Calculated properties

tetragonal Ba2CaLa intermetallic in No. 99 by r2SCAN meta-GGA -> magnetic moment per atom 0.21 μB/atom
monoclinic CrRh intermetallic in No. 12 by r2SCAN meta-GGA -> magnetic moment per atom 0.00 μB/atom
rhombohedral YNi9In2 intermetallic in No. 166 by r2SCAN meta-GGA -> magnetic moment per atom 0.25 μB/atom
trigonal Co2Pd intermetallic in No. 164 by r2SCAN meta-GGA -> magnetic moment per atom 1.35 μB/atom
cubic tungsten iron phosphide (W2Fe21P6) in No. 225 by r2SCAN meta-GGA -> magnetic moment per atom 1.30 μB/atom
triclinic titanium nickel antimonide (Ti10Ni9Sb10) in No. 1 by r2SCAN meta-GGA -> magnetic moment per atom 0.00 μB/atom
tetragonal zirconium titanium indium carbide (Zr2TiInC) in No. 123 by r2SCAN meta-GGA -> magnetic moment per atom 0.19 μB/atom
BiCoO3 in Pnma by r²SCAN+U -> magnetic moment per atom 0.00 μB/atom
cubic aluminum zirconium sulfide (AlZr4S8) in No. 216 by r2SCAN meta-GGA -> magnetic moment per atom 0.00 μB/atom
orthorhombic W5CrIr6 intermetallic in No. 71 by r2SCAN meta-GGA -> magnetic moment per atom 0.00 μB/atom
tetragonal LuTi2Ga4 intermetallic in No. 139 by r2SCAN meta-GGA -> magnetic moment per atom 0.00 μB/atom
AcAlI in P-3m1 by r²SCAN+rVV10 -> magnetic moment per atom 0.08 μB/atom
FeCo7 in Cmmm by r2SCAN meta-GGA -> magnetic moment per atom 1.95 μB/atom
TiTaB in Cmcm by r2SCAN meta-GGA -> magnetic moment per atom 0.31 μB/atom
triclinic Sc6C2I11 in No. 2 by r²SCAN+rVV10 -> magnetic moment per atom 0.00 μB/atom
cubic lanthanum iron oxide (La2Fe2O7) in No. 227 by r²SCAN+U -> magnetic moment per atom 0.73 μB/atom